DFT results

We ran r²SCAN+rVV10 on the reaction N-H* + Hf(MeCp)2Me(OMe) → N-Hf(MeCp)2(OMe)* + CH4 (Hf(MeCp)2Me(OMe) = methoxo(methyl)bis(methylcyclopentadienyl)hafnium) on NH₂/NH-terminated amorphous Si₃N₄ (4.3 NH₂/nm², 4.3 NH/nm²) (1.16 nm² cell) (remark: this method missed its lab check on barriers; its edge-sharing tetrahedra may be unusually reactive; one patch of a glass that a learned potential made; the slab has a lower form) and found that its activation barrier from the adsorbed state is 1.06 eV and its apparent activation energy relative to the separated reactants is 0.02 eV.